Computed values

Compound	Symmetry	Method	Remark	Result
PbCl2(100)/BeTe(100) interface	-	r²SCAN+rVV10	-	work of separation W_sep 0.744 J/m^2; shortest nearest-neighbor distance across the interface 1.95 Å; potential step due to the interface dipole -0.720 eV
YScO3(001)/PbZrO3(100) interface	-	r²SCAN+rVV10	-	work of separation W_sep 1.11 J/m^2; shortest nearest-neighbor distance across the interface 2.13 Å; potential step due to the interface dipole -0.593 eV
Re(0001) coating on spinel-type MgGa2O4(001)	-	r²SCAN+rVV10 with HSE06 band edges	-	electron injection barrier 1.51 eV
SrS(100)/Ba2SnO4(001) interface, lattice match 2	-	r²SCAN+rVV10	-	work of separation W_sep 0.392 J/m^2; shortest nearest-neighbor distance across the interface 2.72 Å; potential step due to the interface dipole 0.782 eV
Im-3m Fe(110) on Fd-3m ZnAl2O4(110), fit 2	-	r²SCAN+rVV10	this method failed a lab check: work of separation	work of separation W_sep 1.83 J/m^2
pyrochlore Tl2Ge2O7	-	r²SCAN	-	mass density 9.07 g cm⁻³; energy above the lowest-energy combination of other phases -5 meV per atom; crystal binding energy relative to isolated atoms 4.24 eV/atom
cubic LaAlO3(100)/SnO(001) interface	-	r²SCAN+rVV10	-	work of separation W_sep 0.687 J/m^2; shortest nearest-neighbor distance across the interface 2.11 Å; potential step due to the interface dipole -1.40 eV
Y2MoO6(100)/Ga2AsP(001) [zincblende (100)] interface	-	r²SCAN+rVV10	-	work of separation W_sep 0.690 J/m^2; shortest nearest-neighbor distance across the interface 1.97 Å; potential step due to the interface dipole -0.654 eV
ZnSe(110)/As2Te3(201) stack	-	r²SCAN+rVV10 with HSE06 band edges	-	barrier height for holes going from ZnSe to As2Te3 -0.852 eV; barrier height for electrons going from As2Te3 to ZnSe 0.825 eV
a-HfO2 covered by Ir3Hf	-	r²SCAN with HSE06 band edges	a learned potential made the glass; doubtful	hole injection barrier 3.62 eV
SrHCl(101)/InGaZnO4(11-20) interface	-	r²SCAN+rVV10	-	work of separation W_sep 1.07 J/m^2; shortest nearest-neighbor distance across the interface 1.69 Å; potential step due to the interface dipole -0.190 eV
ferroelectric orthorhombic HfO2(110)/BaZnOS(010) stack	-	r²SCAN+rVV10 with HSE06 band edges	-	barrier height for holes going from HfO2 to BaZnOS -2.23 eV; barrier height for electrons going from BaZnOS to HfO2 0.434 eV
MgVO2	R-3m	r²SCAN	-	heat of formation -2.60 eV/atom
monolayer Bi2Te3 on Pt(111)	-	r²SCAN+rVV10 with HSE06 band edges	this method failed a lab check: a barrier's change between two contacts, against spectra	hole injection barrier 1.12 eV
CaWO4(001)/CaO(100) stack	-	r²SCAN+rVV10 with HSE06 band edges	-	barrier height for holes going from CaWO4 to CaO -1.68 eV; barrier height for electrons going from CaO to CaWO4 -1.41 eV
BiGaGe7O18	P4_2nm	r²SCAN	-	magnetic moment 0.00 μB per atom
Ta6CN2	P312	r²SCAN+rVV10	-	magnetic moment 0.00 μB per atom
YB6(110)/MgO(100) interface	-	r²SCAN+rVV10	-	shortest nearest-neighbor distance across the interface 1.61 Å; potential step due to the interface dipole 3.84 eV
I41/a CaMoO4(001) on Fd-3m MgIn2S4(100)	-	r²SCAN+rVV10 with HSE06 band edges	-	barrier height for holes going from CaMoO4 to MgIn2S4 -2.76 eV; barrier height for electrons going from MgIn2S4 to CaMoO4 -0.666 eV
Fm-3m TaN(100) on Pnma SrZnO2(101)	-	r²SCAN+rVV10 with HSE06 band edges	this method failed a lab check: a barrier's change between two metals on one substrate	electron injection barrier 0.336 eV; hole injection barrier 3.52 eV
Zr5Ge3/Si(001) Schottky contact	-	r²SCAN with HSE06 band edges	-	electron injection barrier 0.370 eV; hole injection barrier 0.749 eV
NaF(100)/BaSe(100) stack	-	r²SCAN+rVV10 with HSE06 band edges	-	barrier height for holes going from NaF to BaSe -4.41 eV; barrier height for electrons going from BaSe to NaF 1.76 eV
CdTe(100)/CuNbO3(110) interface	-	r²SCAN+rVV10	-	work of separation W_sep 0.599 J/m^2; shortest nearest-neighbor distance across the interface 2.28 Å; potential step due to the interface dipole -0.600 eV
NaCuTa2O6	P42/nmc	r²SCAN	-	ε_misfit on Si(001) (best match with symmetry retained) 1.0 %; minimum matching area on Si(001) within 2% lattice mismatch 59 Å²; epitaxial strain on Si(001) (best simple symmetry-preserving lattice match) 1.0 %; misfit strain for the best simple lattice match to Si(001) 1.0 %